| Compound | Space group | System | Functional | Remark | Result |
|---|---|---|---|---|---|
| Ga3MgO | Pm-3m, cubic | - | MACE-MPA-0 (machine-learned potential) | - | lowest zone-center optical phonon frequency (negative if imaginary) -46.97 1/cm |
| Mg2Si | Fm-3m | +2.4% uniaxial strain along [001], other dimensions held | WC | - | lowest zone-center optical phonon frequency (negative if imaginary) 237.8 1/cm |
| Hf4CN | Cmmm | - | DFT (r2SCAN) | - | lowest zone-center optical phonon frequency (negative if imaginary) 47.12 1/cm |
| PbB2SnO6 | R-3, rhombohedral | uniaxial strain ε = +2% along [0001] | DFT (r2SCAN) | - | lowest zone-center optical phonon frequency (negative if imaginary) 81.20 1/cm; average high-frequency dielectric constant 3.684; directionally averaged long-wavelength refractive index 1.919; double refraction (n_e − n_o) -0.073 |
| NiMnSi4 | P4/mmm, tetragonal | - | DFT (PBEsol) | - | lowest zone-center optical phonon frequency (negative if imaginary) 91.41 1/cm |
| VWSi2C4 | P3m1 | on the lattice of HfWSi2C4 | DFT (PBEsol) | - | lowest zone-center optical phonon frequency (negative if imaginary) 93.47 1/cm |
| Ga3InN4 | R3m, rhombohedral | - | DFT (r2SCAN) | - | lowest zone-center optical phonon frequency (negative if imaginary) 76.17 1/cm |
| Cd2Mg3S3Se2 | R3m | - | DFT (LDA) | - | lowest zone-center optical phonon frequency (negative if imaginary) 23.86 1/cm |
| AuMn3N | Pm-3m, cubic | - | DFT (PBEsol) | not the ground state | lowest zone-center optical phonon frequency (negative if imaginary) 141.9 1/cm |
| IrKS2 | P-3m1, trigonal | - | DFT (PBEsol) | - | lowest zone-center optical phonon frequency (negative if imaginary) 98.26 1/cm; average high-frequency dielectric constant 8.827; directionally averaged long-wavelength refractive index 2.971 |
| Ga3InSb2As2 | R3m, rhombohedral | - | DFT (PBEsol) | - | lowest zone-center optical phonon frequency (negative if imaginary) 34.63 1/cm |
| GaNi2Ta2 | Cmmm, orthorhombic | - | DFT (PBEsol) | - | lowest zone-center optical phonon frequency (negative if imaginary) 69.09 1/cm; electron-phonon interaction constant lambda 0.464; conduction-electron mean free path at 300 K 4.825 nm |
| HgMg3Te4 | P-43m, cubic | - | AM05 | - | lowest zone-center optical phonon frequency (negative if imaginary) 31.39 1/cm |
| NiCu2Y6Mg3 | Cmmm, orthorhombic | (010) biaxial strain, ε = +0.5% | DFT (r2SCAN) | - | lowest zone-center optical phonon frequency (negative if imaginary) 61.51 1/cm |
| AlFeLa2O6 | I4/m, tetragonal | - | hybrid DFT (HSE06) | not the ground state | lowest zone-center optical phonon frequency (negative if imaginary) -83.07 1/cm |
| Pt2YCa | P4/mmm, tetragonal | uniaxial strain ε = -1.5% along [001] | PET-OMat-S (machine-learned potential) | - | lowest zone-center optical phonon frequency (negative if imaginary) 68.83 1/cm |
| CaSrNBr | R-3m, rhombohedral | - | DFT (PBEsol) | - | lowest zone-center optical phonon frequency (negative if imaginary) 51.44 1/cm; average high-frequency dielectric constant 5.146; directionally averaged long-wavelength refractive index 2.269; double refraction (n_e − n_o) -0.045 |
| TaPd | P4/nmm | +3% biaxial strain in the (001) plane, other dimensions held | hybrid DFT (HSE06) | - | lowest zone-center optical phonon frequency (negative if imaginary) 124.3 1/cm |
| Ba3Sc4O9 | R-3 | - | DFT (PBEsol) | - | lowest zone-center optical phonon frequency (negative if imaginary) 52.58 1/cm |
| NbLi3O4 | I4/mmm, tetragonal | - | MACE-MPA-0 (machine-learned potential) | - | lowest zone-center optical phonon frequency (negative if imaginary) -147.0 1/cm |
| B2 PdAl | Pm-3m | +1.12% shear strain between [110] and [001] | MEAM (force field) | - | lowest zone-center optical phonon frequency (negative if imaginary) 251.4 1/cm |
| YO2 | C2/m, monoclinic | - | DFT (PBEsol) | - | lowest zone-center optical phonon frequency (negative if imaginary) 138.0 1/cm; Tr(κ_L)/3 at 300 K 17.00 W/m·K; average lattice thermal conductivity of the isotopically pure crystal at 300 K 17.00 W/m·K |
| AlSc3N4 | I4/mmm, tetragonal | at p = 2.5 GPa | DFT (PBEsol) | - | lowest zone-center optical phonon frequency (negative if imaginary) 117.9 1/cm |
| Nb4Co | I4/m | on the lattice of Nb4Rh | PET-OMat-S (machine-learned potential) | - | lowest zone-center optical phonon frequency (negative if imaginary) 114.0 1/cm |